With DFT-r2SCAN, we obtain for TmCuO2 (space group P63/mmc) a self-trapping energy for holes of 0.22 eV and a single-particle level of the hole polaron measured from the VBM of 0.70 eV.
Calculations on Ga2Si2O7 (space group C2/c) with DFT-r2SCAN yield a self-trapping energy for holes of 0.97 eV and a single-particle level of the hole polaron measured from the VBM of 2.40 eV.
Calculations on Li11Nb3WO15(O2) (space group Cm) with DFT-r2SCAN yield a self-trapping energy for holes of 1.30 eV and a single-particle level of the hole polaron measured from the VBM of 2.60 eV.
With r2SCAN+rVV10, we obtain for Na3ScCl6 (space group P1) a self-trapping energy for holes of 1.02 eV and a single-particle level of the hole polaron measured from the VBM of 2.74 eV.